Simulation summary

The (111) surface of Zr6In2N (space group Fm-3m) was studied in r²SCAN, where its surface energy equals 1.54 J/m².
an Y4Ga2O9(110) slab (space group C2/m) was studied in r²SCAN, where its surface energy equals 0.98 J/m².
Within r2SCAN+rVV10, a tantalum oxytriiodide(10-1) slab (space group P21/m) is found to have a surface energy of 0.11 J/m².
Within r²SCAN, a CuZn2GaTe4(103) slab (space group I-4) is found to have a surface energy of 0.44 J/m².
Within r²SCAN, a Lu2InSi2(100) slab (space group P4/mbm) is found to have a surface energy of 1.03 J/m².
Within r2SCAN+rVV10, the (110) surface of PdIn2I8 (space group C2/m) is found to have a surface energy of 0.11 J/m².
a Na4W11Si18(001) slab (space group P4/nmm) was studied in r2SCAN+rVV10, where its surface energy equals 0.28 J/m².
a Sc3TaFe8(112) slab (space group P-4m2) was studied in r²SCAN, where its surface energy equals 2.38 J/m².
Within r²SCAN, a Ti9O2N4(11-23) slab (space group P-3c1) is found to have a surface energy of 2.06 J/m².
Within r2SCAN+rVV10, the (100) surface of Cu3Al (space group Pmmn) is found to have a surface energy of 1.77 J/m².
Within r²SCAN, an InGa3Ge2S2(001) slab (space group Pc) is found to have a surface energy of 0.53 J/m².
Within r²SCAN, a WMo2Ni3Pd3(100) slab (space group Ama2) (spin polarization neglected) is found to have a surface energy of 2.14 J/m².
The (102) surface of Cs2CuPdCl5 (space group P4/mmm) was studied in r²SCAN (remark: perhaps lowered by a distortion), where its surface energy equals 0.18 J/m².
a Be2NiAl2GeO8(101) slab (space group P21/c) was studied in r2SCAN+U, where its surface energy equals 1.92 J/m².
Within r2SCAN+rVV10, the (103) surface of Cs2Cd3S4 (space group Ibam) is found to have a surface energy of 0.50 J/m².
Within r²SCAN, a MgHfNb6O11(201) slab (space group P21/m) is found to have a surface energy of 1.42 J/m².
a Zr3Sb(131) slab (space group Cmcm) was studied in r²SCAN, where its surface energy equals 1.34 J/m².
a CaCoGe(001) slab (space group P4/nmm) (spin polarization neglected) was studied in r²SCAN, where its surface energy equals 0.46 J/m².
Within r2SCAN+rVV10, a Re17OsGeAs41(010) slab (space group Cm) is found to have a surface energy of 1.32 J/m².
Within r²SCAN, a CsCl-type VRu(211) slab is found to have a surface energy of 2.70 J/m².
The (011) surface of ScMnCo (space group Imma) was studied in r²SCAN, where its surface energy equals 1.82 J/m².
an Ag2AlBSe4(110) slab (space group I-4) was studied in r²SCAN, where its surface energy equals 0.52 J/m².
a MgTiO2(10-11) slab (space group P63/mmc) was studied in r²SCAN, where its surface energy equals 1.72 J/m².
Within r2SCAN+rVV10, a CrVO4-type indium phosphate(112) slab is found to have a surface energy of 0.86 J/m².
Within r2SCAN+rVV10, the (100) surface of BaSrPdTiO6 (space group F-43m) (remark: may be polar) is found to have a surface energy of 1.46 J/m².
The (001) surface of CsGaC9Te2 (space group Fmmm) was studied in r2SCAN+rVV10, where its surface energy equals 0.13 J/m².
Within r2SCAN+rVV10, a TlIn3Se4(310) slab (space group I422) is found to have a surface energy of 0.37 J/m².
Within r²SCAN, a Bi13O20(11-20) slab (space group R3) is found to have a surface energy of 0.54 J/m².
Within r²SCAN, a K2MgH4(001) slab (space group Pnma) is found to have a surface energy of 0.23 J/m².
Within r²SCAN, a LiPt2Be(100) slab (space group Fm-3m) is found to have a surface energy of 1.77 J/m².
a Cs2Dy2SeS3(10-14) slab (space group R-3m) was studied in r2SCAN+rVV10, where its surface energy equals 0.89 J/m².
The (110) surface of SrNi2P4 (space group I4/mmm) (no spin) was studied in r²SCAN, where its surface energy equals 0.74 J/m².